Computed values

- SiC [P63mc], In migration by the interstitial mechanism, 4H, charge +1: DFT-r2SCAN ΔE$_{m}$ for migration in the (0 0 1) plane 3.24 eV, migration barrier ΔE$_{m}$ in all three dimensions (upper limit) 3.86 eV
- mercury zinc selenide (HgZn$_{2}$Se$_{3}$) [Cc], Al$_\text{Zn}$ defect, site 4a at 0.0 0.42 0.0: DD-RSH-CAM transition level ε(1+/0) measured from the VBM 1.88 eV, donor ionization energy (1+/0) 0.00 eV
- BiSbTe$_{3}$ [R3m], Te$_\text{Bi}$ defect, in the growth that favours it most: r2SCAN+rVV10 with HSE06 band edges formation energy at the VBM for charge state +1 0.25 eV, formation energy at the VBM for charge state -1 1.01 eV
- Ba2Ag2NiO2Se2 [I4/mmm], (105) surface, ending in half a plane of O over Ag: DFT-r2SCAN γ$_{surf}$ 0.48 J m-2
- Ni5Al3 [Cmmm], (221) surface, ending in NiAl over Ni3Al: DFT-r2SCAN work function Φ 4.88 eV
- strontium scandium gallium oxide (Sr$_{2}$ScGaO$_{5}$) [Ima2], Vac$_\text{Sr}$ defect, in the growth that favours it most: r2SCAN with HSE06 band edges (remark: further charges may be stable) formation energy at the VBM for charge state +2 3.72 eV, formation energy at the VBM for charge state 0 4.09 eV, formation energy at the VBM for charge state -1 4.34 eV, formation energy at the VBM for charge state -2 5.40 eV
- 2H-tungsten disulfide, Mo$_\text{W}$-Cl$_\text{S}$: DFT-HSE06 transition level ε(1+/0) measured from the VBM 0.84 eV, donor ionization energy (1+/0) 0.67 eV
- CaF2 [Fm-3m], Cu migration by the vacancy mechanism, fluorite-type, on Ca's site, paired with a vacancy of Ca, charge -2, unpaired electrons: 1: DFT-r2SCAN barrier to long-range migration in three dimensions 1.78 eV, peak energy of the highest guest-atom jump 1.41 eV
- Nb$_{2}$O$_{2}$(SO$_{4}$)$_{3}$ [Pna2$_{1}$], Ni$_\text{Nb}$ defect, site 4a at 0.12 0.62 0.05: r2SCAN with HSE06 band edges no. of unpaired electrons for defect charge +1 2, no. of unpaired electrons for defect charge 0 3, no. of unpaired electrons for defect charge -1 4, no. of unpaired electrons for defect charge -2 3, no. of unpaired electrons for defect charge -3 0.00, no. of unpaired electrons for defect charge -4 1
- Sr2TeF2 [I4/mmm], Eu on Sr's site: r2SCAN with HSE06 band edges PL band width W(300 K) for electron capture by the +1 state 0.33 eV
- Ni$_{3}$(O$_{2}$)$_{4}$(01-12) [R-3], terminated by half a layer of NiO$_{2}$, with O beneath: DFT-r2SCAN work function Φ 6.22 eV
- ZrSiO4 [I41/amd], Al on Si's site next to N on O's site: DFT-HSE06 (remark: the host may rearrange around Al_Si–N_O(+2)) net spin magnetic moment m$_{s}$ at defect charge +2 2 μB